We ran transition-state theory on optB88-vdW//r2SCAN+rVV10 (no better than guessing on published processes) on the initial uptake of BCl3 with no inhibitor on bare Si(100), with buckled dimers (p(2×2)) versus amorphous HfO2 with 6.7 OH per nm² (precursor at 10 Pa) (remark: r2SCAN+rVV10 missed its lab check on sticking probabilities; first steps on ideal surfaces, not a film's selectivity; one patch of a glass that a learned potential made; this approach missed its lab check on selectivity; uptake on HfO2 may be too high; uptake on bare Si may be too high) and found that its Δlog₁₀(uptake rate) at 400 °C (bare Si minus HfO$_2$) is -0.2.
When the OH(a) → H(a) + O(a) dissociation step on the Ni/Si-terminated NiSi(111) facet is calculated with RPBE//rev-vdW-DF2 (remark: not checked against measurements), the surface reaction energy ΔE, each adsorbate in its own cell is -0.35 eV.
When the initial uptake of bis(ethylcyclopentadienyl)ruthenium after the inhibitor aniline (100 Pa; a layer with a one-molecule gap in each cell wherever it stays) on bare WC(0001), ending in W versus methylated amorphous SiO2 (a model of SiOCH), with 2.8 Si-CH3 and 1.4 OH per nm² (precursor at 10 Pa) is calculated with transition-state theory on rev-vdW-DF2//r2SCAN+rVV10 (no better than guessing on published processes) (remark: this method missed its lab check on sticking probabilities; first steps on ideal surfaces, not a film's selectivity; one patch of a glass that a learned potential made; the limits are for a further step that takes 1 s or no time; the slab may have a lower form; this approach missed its lab check on selectivity; uptake on SiOCH is rough; uptake on WC(0001) may be too high), the lower limit of log10 of the uptake rate on WC(0001) over that on SiOCH at 150 °C is 19.1 and the upper limit of lg(R_WC(0001)/R_SiOCH) at T = 150 °C is 22.0.
We ran rev-vdW-DF2 on CH$_3$C(C)CH$_2$* + O* -> CH$_3$C(C)CH* + OH* on W (110) and found that its carbon-hydrogen distance in the activated complex (bond being broken) is 1.52 Å, its forming H-O bond distance at the TS is 1.20 Å, its transition-state imaginary-mode wavenumber with immobile slab atoms, sign dropped is 1275 1/cm, its net charge on the adsorbate at the saddle point (Bader partitioning) is -2.16 e and its ZPE(TS) − ZPE(reactant state) is -0.10 eV.
We ran PBEsol with spin–orbit coupling + Landauer transport on the symmetric tilt grain boundary in hcp Hf with tilt axis [1$\bar{2}$10] and grain boundary plane (10$\bar{1}$4) (remark: the same calculation in r2SCAN missed its lab check) and found that its areal resistance is 2.84 fΩ m², its electron reflection coefficient R (mean) is 62.0 % and its area-normalised Landauer conductance, G/A is 0.2187 ×10¹⁵ S/m².
We ran HSE06 on the tetragonal polymorph of HfO$_2$ (P42/nmc) with 6.25% of its cation sites taken by Al and 6.25% by V (no applied stress, one SQS realization with cell contents Hf$_{28}$Al$_2$V$_2$O$_{64}$) (remark: the same calculation in r2SCAN+rVV10 missed its lab check; the tetragonal cell is distorted, and is tetragonal only on average) and found that its ε$_r$^S (static, mean) is 29.8, its minimum principal static dielectric constant (clamped, constant strain) is 19.6, its intermediate principal static dielectric constant at constant strain is 33.8 and its largest eigenvalue of the static dielectric tensor at fixed strain is 36.0.
When the gas-phase ligand exchange AlCl3 + Zn(C2H5)2 → Al(C2H5)Cl2 + Zn(C2H5)Cl is calculated with ωB97M-V//ωB97X-D3(BJ) (remark: not checked against measurements), the enthalpy change of the reaction at 298 K is -26.6 kJ/mol, the ΔG$_{rxn}$ (100 °C, 1 bar) is -30.0 kJ/mol, the ΔG$_{rxn}$ (200 °C, 1 bar) is -30.8 kJ/mol, the ΔG$_{rxn}$ (300 °C, 1 bar) is -31.6 kJ/mol and the ΔG$_{rxn}$ (400 °C, 1 bar) is -32.3 kJ/mol.
When an In atom (bonded to 6 O at 2.11 to 2.31 Å) (the 2nd highest in coupling of 3 such) in a-In$_2$O$_3$ (non-defective cell, melt-quench realization 3) is calculated with HSE06 on r2SCAN geometries (remark: such values missed their lab check, which had only other elements; a learned potential made the glass; the sign means little, as η is near 1), the quadrupole coupling constant C_Q of ¹¹⁵In is -205 MHz.
When the ligand transfer Cl* + HCOOH → HCOO* + HCl, which hands HCOO to a top Zn atom (originally bonded to 4 Cl) on exposed (100) plane of delta-phase ZnCl$_2$ (lateral cell area of 1.82 nm²) is calculated with ωB97M-V//r2SCAN+rVV10 (remark: not checked against measurements), the adsorption energy of the unreacted molecule (negative = exothermic) is -0.47 eV, the ΔE$_{rxn}$ (separated reactants → separated products) is 0.23 eV, the reaction energy before product desorption, relative to the separated reactants is -0.01 eV and the desorption energy of the product molecule is 0.24 eV.
We ran PBE0-D3(BJ) on the gas-phase reaction AlBr3(AsH3) → AlBr3 + AsH3 and found that its interatomic distance from aluminum to the arsenic atom of the leaving ligand in the reactant is 2.572 Å, its total Wiberg-Mayer bond order to the leaving ligand is 0.52, its relaxed force constant (1/compliance constant) of the scissile bond is 65 N/m, its Q$_{Bader}$(L), L = leaving ligand, reactant geometry is 0.05 e and its electronic dissociation energy to frozen fragments is 103 kJ/mol.
We ran scalar-relativistic r2SCAN on a two-atom system of uncharged H and Rh in free space (lowest-energy state found, ratio of the interatomic potential to the unscreened nuclear repulsion) (remark: not checked against measurements) and found that its screening function φ(0.25 Å) is 0.228, its screening function φ(0.3 Å) is 0.188, its screening function φ(0.35 Å) is 0.155, its screening function φ(0.4 Å) is 0.126, its screening function φ(0.45 Å) is 0.102 and its screening function φ(0.5 Å) is 0.0819.
We ran ωB97M-V/SMD//B3LYP-D4 with no outer waters on [Zr(C$_2$O$_4$)(OH)$_3$(H$_2$O)]− in water (distorted octahedral, singlet, ligand bound by 2 carboxyl O; ligand, in any protonation state: oxalate) and found that its energy of the highest occupied molecular orbital is -9.884 eV, its lowest virtual orbital energy ε$_L$ (possibly a diffuse state) is 0.720 eV, its solvation energy from a continuum solvent model is -334.9 kJ/mol and its dipole moment in the center-of-mass frame is 11.63 D.
When the reaction P(OH)$_2$(g) + e⁻ → P(OH)⁺(g) + OH(g) + 2e⁻ is calculated with CCSD(T)//ωB97X-D3(BJ) (remark: not checked against measurements), the reaction threshold energy from thermochemistry at 0 K is 12.47 eV.
When a Ga atom (bonded to 4 O at 1.82 to 1.91 Å) in a-InGaZnO$_4$ at a low density of 5.24 g/cm³ (non-defective cell, melt-quench realization 1) is calculated with HSE06 on r2SCAN geometries (remark: such values missed their lab check; a learned potential made the glass), the quadrupole interaction constant C_Q of the ⁷¹Ga nucleus is 21.2 MHz.
When a Zn atom (bonded to 4 O; to 5 O without the defect; 4.00 Å from the defect) at an O vacancy (charge +2; the missing O was bonded to 2 In, 1 Ga and 1 Zn; nearest metals Zn at 2.2 Å, Ga at 2.4 Å, In at 2.4 Å, In at 2.6 Å and Zn at 3.5 Å) in a-In–Ga–Zn–O with cation ratio In:Ga:Zn = 2:1:1 is calculated with LAK on r2SCAN geometries (remark: such values missed their lab check; a learned potential made the glass; the sign means little, as η is near 1), the ⁶⁷Zn quadrupole coupling C_Q (eQV_zz/h) is -26.6 MHz.
When V_O in amorphous In-Ga-Zn-O (In:Ga:Zn = 4:2:3 at. ratio) (realization no. 1 of the 168-atom cell) is calculated with HISS + transition-state theory with r2SCAN prefactors (remark: a learned potential made the glass; not checked against measurements), the activation energy of diffusion for the defect in the +2 charge state, 100–400 °C is 1.97 eV and the base-10 logarithm of the diffusivity prefactor D$_0$ in cm²/s in the +2 charge state, 100–400 °C is 0.3.
We ran rev-vdW-DF2//r2SCAN+rVV10 on the reaction O-H* + Ru(EtCp)2 → O-Ru(EtCp)* + EtCpH (Ru(EtCp)2 = bis(ethylcyclopentadienyl)ruthenium) at a full inhibitor layer of trimethoxy(propyl)silane (bound by Si(nPr)(OMe)3 + H* → SiC5H13O2* + CH4O; 2.5 per nm²), less one molecule per cell, on amorphous HfO2 with 6.7 OH per nm² (1.19 nm² cell) (remark: not checked against measurements; a surface atom is drawn up, over an unknown barrier; one patch of a glass that a learned potential made) and found that its reaction energy from the separated reactants to the adsorbed products is 1.60 eV.
When the reaction Ru(EtCp)2* + H* → Ru(EtCp)* + EtCpH* on Ru(0001) (EtCpH: 1-ethylcyclopentadiene) is calculated with harmonic transition-state theory on RPBE//rev-vdW-DF2 (remark: the path may rise further; only an estimate, as no saddle converged), the log10 k$_{fwd}$ (s⁻¹ per site, unit coverages) at 200 °C is -5.9, the log10 k$_{fwd}$ (s⁻¹ per site, unit coverages) at 300 °C is -2.7, the log10 k$_{fwd}$ (s⁻¹ per site, unit coverages) at 400 °C is -0.4 and the log10 of the backward rate constant in site⁻¹ s⁻¹ at 300 °C and unit coverages is -10.4.
When the reaction CH2C(C)CH* → CH2CC* + CH* on Ru/Si-terminated CsCl-type RuSi(110) is calculated with harmonic transition-state theory on rev-vdW-DF2 (remark: this method missed its lab check on barriers), the log₁₀ of the forward rate constant k$_f$ (s⁻¹) at 200 °C is 5.4, the log₁₀ of the forward rate constant k$_f$ (s⁻¹) at 300 °C is 6.9, the log₁₀ of the forward rate constant k$_f$ (s⁻¹) at 400 °C is 8.0 and the log10 of the backward rate constant in site⁻¹ s⁻¹ at 300 °C and unit coverages is 6.8.
When the vapor-phase ligand metathesis of MoO$_2$Cl$_2$ with SiH$_2$Cl$_2$ giving MoH(O)$_2$Cl and SiHCl$_3$ is calculated with CCSD(T)//ωB97X-D3(BJ) (remark: not checked against measurements), the enthalpy change of the reaction at 298 K is 36.4 kJ/mol.
When interstitial Ca (Ca$_{\mathrm{i}}$) in elemental silicon (Si) (most stable configuration of each charge state) is calculated with HSE06 (remark: the spin is unsure), the CTL (+1/0) referenced to the valence band edge, cell volume changed hydrostatically by -1.5% is 1.107 eV and the CTL (+1/0) referenced to the valence band edge, cell volume changed hydrostatically by +1.5% is 1.161 eV.
We ran r²SCAN on trisilicon tetranitride (Si$_3$N$_4$) in P6$_3$/m, #176 (β-Si$_3$N$_4$ structure, equibiaxial tensile strain in the (0001) plane, out-of-plane lattice relaxed) and found that its separation of the silicon–nitrogen neighbours most extended by the load when biaxially strained by 10% is 1.910 Å, its separation of the silicon–nitrogen neighbours most extended by the load when biaxially strained by 12% is 1.972 Å, its separation of the silicon–nitrogen neighbours most extended by the load when biaxially strained by 12.8% is 2.015 Å, its separation of the silicon–nitrogen neighbours most extended by the load when biaxially strained by 14% is 2.079 Å and its separation of the silicon–nitrogen neighbours most extended by the load when biaxially strained by 16% is 2.333 Å.
We ran B2GP-PLYP-D3(BJ)//ωB97X-D3(BJ) on the gas-phase ion-pair dissociation e⁻ + MnOCl → MnO⁺ + Cl⁻ + e⁻ (remark: not checked against measurements) and found that its reaction threshold energy from thermochemistry at 0 K is 8.78 eV.
We ran ωB97M(2)//PBE0-D3(BJ) on the gas-phase reaction Hf(MeCp)(NMe2)3 → Hf(MeCp)H(NMe2)2 + MeN=CH2 (remark: not checked against measurements) and found that its enthalpy of activation at 298 K (one step) is 189.2 kJ/mol.
We ran HSE06 on Cr on Al's site in alpha-Al2O3 in R-3c (charge 0, spin 3/2, about C3 symmetry, nucleus: O with 3 Al at 1.85 to 1.99 Å and 1 Cr at 1.99 Å, 1.99 Å from the atom with the most spin, mean of 3 alike) and found that its isotropic hyperfine interaction with the oxygen-17 nucleus is 1.42 MHz, its A$_{dip}$(¹⁷O) (A∥ = A$_{iso}$ + 2A_dip) is 1.12 MHz, its ¹⁷O C$_Q$ is 2.47 MHz, its asymmetry parameter of the electric-field-gradient (EFG) tensor is 0.42, its spin density integrated over the atom's Voronoi cell is 0.014 electrons and its s-orbital spin population in the atom's PAW sphere is -0.001 electrons.
We ran r2SCAN+rVV10//rev-vdW-DF2 on SiBr$_3$CH$_3$/C54-TiSi$_2$(131) (Si/Ti-terminated, axis convention a < b < c) (remark: the same calculation in rev-vdW-DF2 missed its lab check) and found that its adsorption energy ΔE$_{ads}$ (exothermic negative) is -1.18 eV and its energy of formation from CH$_4$(g), SiH$_4$(g), HBr(g) and H$_2$(g) is -3.53 eV.
When the gas-phase reaction BaI2 → BaI + I is calculated with PBE0-D3(BJ), the interatomic distance from barium to the iodine atom of the leaving ligand in the reactant is 3.110 Å, the total Wiberg-Mayer bond order to the leaving ligand is 0.42, the relaxed force constant (1/compliance constant) of the scissile bond is 85 N/m, the Q$_{Bader}$(L), L = leaving ligand, reactant geometry is -0.77 e and the electronic dissociation energy to frozen fragments is 387 kJ/mol.
We ran r2SCAN+rVV10 with HSE06 band edges on a Cr-for-W substitution (CrW) in 2H-tungsten(IV) selenide (remark: a lower state may be missing; this method missed its lab check on levels) and found that its ZPL (h⁺ capture at q = -1) is 1.03 eV, its lattice relaxation energy for hole capture by the -1 charge state is 0.14 eV, its average phonon energy for hole capture in charge state -1 is 22 meV, its lower bound on the Huang–Rhys factor S for hole capture in charge state -1 is 6.3, its classical nonradiative hole-trapping barrier (defect charge -1 before capture) is 1.42 eV and its photoluminescence linewidth at 300 K for recombination of a valence-band hole with the defect in charge state -1 is 0.21 eV.
When V_O with 2 Y replacing 2 adjacent Hf near the a-HfO$_2$/a-InGaZnO$_4$ interface (0.0 angstroms inside the HfO$_2$ (amorphous) from interface 1) is calculated with HSE06 (remark: one site in one model), the total spin magnetic moment (q = -1) is 1 Bohr magnetons and the Hirshfeld spin on the main spin-bearing atom, In, q = -1 is 0.41 Bohr magnetons.
When 4-atom Ta nanocluster on adsorbate-free beta-Mo$_2$N(001) (lowest-energy geometry found, no chemical reaction with the support) is calculated with RPBE (remark: the same calculation in r2SCAN+rVV10 missed its lab check; rests on an intact structure that is metastable against reacting with the surface), the cluster binding energy per atom vs. separated adatoms on the surface (positive = bound) is 0.80 eV, the energy to remove one atom from the cluster as an isolated adatom is 1.62 eV, the ΔE per atom relative to bulk metal is 1.28 eV, the average binding energy per atom of the supported cluster, free-atom reference (positive = bound) is 6.20 eV and the energy to split into supported clusters of 2 and 2 atoms is 2.08 eV.
We ran LAK on r2SCAN geometries on an In atom (bonded to 5 O at 2.06 to 2.23 Å) in a-In-Zn-O (cation ratio In:Zn = 1:2) (non-defective cell, melt-quench realization 2) (remark: such values missed their lab check, which had only other elements; a learned potential made the glass) and found that its quadrupole coupling constant C_Q of ¹¹⁵In is -110 MHz.
When a Zn atom (neighbours O at 2.04, 2.04, 2.07 and 2.08 Å; H at 1.68 Å; nearest metal Zn at 2.72 Å; 1.68 Å from the defect) at interstitial H (charge -1; as H on metal; nearest metals Zn at 1.7 Å, Zn at 1.7 Å, Zn at 2.6 Å, In at 3.0 Å and Zn at 3.1 Å) in a-In-Zn-O (cation ratio In:Zn = 1:3) is calculated with LAK ΔSCF on r2SCAN geometries (remark: not checked against measurements; a learned potential made the glass; usually not the lowest form at this charge; includes a lasting rearrangement of the glass; without the cell's charged background, about 0.2 eV higher per unit of positive charge), the Zn 2p core-level binding energy shift relative to the Zn average in the defect-free film is -0.30 eV.